* monoclinic ZrO2 (P21/c), Mg on Zr's site next to Y on Zr's site, charge 0, spin 1/2, about C1 symmetry, nucleus: Y with 7 O at 2.17 to 2.40 Å, part of the defect, 3.23 Å from the atom with the most spin: HSE06 net spin within the atom's Voronoi cell 0.004 electrons, site-projected net spin of p character (PAW sphere) 0.003 electrons, Nd↑ − Nd↓ in the atom's PAW sphere 0.003 electrons, f-projected spin magnetization within the atom's PAW sphere 0.001 electrons
* greenockite (CdS), point defect Pb_{Cd}: DD-RSH-CAM (remark: spin-orbit coupling matters here, and is left out) (+/2+) thermodynamic transition level above the valence band edge 0.93 eV, (+/2+) thermodynamic transition level below the conduction band edge 1.88 eV, (0/+) thermodynamic transition level above the valence band edge 1.28 eV, (0/+) thermodynamic transition level below the conduction band edge 1.53 eV
* bare m-HfO2(-111), band of the symmetric C-H stretch of CH3 bonded to N (the lower in wavenumber of 2 such; 2 modes per cell) at the reacting site after the step SiMe2(NMe2)2 → SiMe2(NMe2)* + NMe2*, supercell cross-section 1.3 nm²: GGA-PBEsol (remark: not checked against measurements; the product may have lower forms; rough, from few k-points) in-plane IR intensity per cell (x + y) 250 km/mol
* Si(100)-(2×1) surface with all dimers doubly occupied by H (one per dimer atom), one impact of a neutral 25 eV Kr atom, impinging normally, impact parameters 1.92 Å (Si, 1.2 Å below the top) and 0.14 Å (Si, 2.5 Å below the top), slab 0 K: r2SCAN molecular dynamics (remark: not checked against measurements; the slab is thin for this impact; not converged with the k-mesh; a longer run might end differently; one trajectory, not a mean) relaxed retained-Kr depth below the host's top atom, negative above it -3.2 Å, distance from the Kr that stays to the nearest H atom (after relaxing) 3.37 Å, number of the slab's bonds left broken between the atoms that remain, after relaxing 6, number of bonds created between the surviving slab atoms after relaxation 8
* amorphous In-Ga-Zn oxide (In:Ga:Zn = 2:3:1), O atom (bonded to 1 In and 2 Ga; 3.41 Å from the defect) at interstitial H (charge +1; as a hydroxyl; nearest metals Ga at 2.6 Å, In at 2.7 Å, In at 2.7 Å, Zn at 3.2 Å and Ga at 3.2 Å): r²SCAN (remark: such values missed their lab check; a learned potential made the glass; includes a lasting rearrangement of the glass) ¹⁷O C_Q 4.73 MHz, quadrupole asymmetry parameter η 0.59
* HF2⁻ attack on a GeF3-OGe(OH)3 cluster representing GeO2 with Ge–O bond rupture in aqueous medium, 3 additional explicit waters, etchant concentration 1 mol/L, associative mechanism, alternative to the lowest-energy path located: PBE0-D3(BJ)/SMD//B3LYP-D4 (remark: this method missed its lab check; rough, as a constrained structure stands in for a saddle) Gibbs free energy barrier at 25 °C (largest rise from the reactants or any preceding minimum) 49.5 kJ/mol
* CH3CHCHNCH3(ads) → CH3CCHNCH3(ads) + H(ads) on Al/Cu-terminated θ-CuAl2(101): harmonic transition-state theory on r2SCAN+rVV10//rev-vdW-DF2 (remark: the same calculation in rev-vdW-DF2 missed its lab check on barriers; the surface itself rearranges) 300 °C reverse rate constant per site at unit coverages, log10(k/s⁻¹) 5.8
* the intermediate in the aqueous cleavage of the Si-O bond of Si(CH3)2-O in the ring Si(CH3)2O(SiH2O) (a cluster model of a low-k organosilicate) by water (helped by H3PO4), 3 further explicit waters, etchant at 1 mol/L, associative path; at this point: adduct: ωB97M-V/SMD//B3LYP-D4 Si-O Wiberg bond order (bond to the leaving group) 0.62, partial charge on the central Si from IAO population analysis 1.65 e, IAO partial charge of the leaving oxygen atom -0.97 e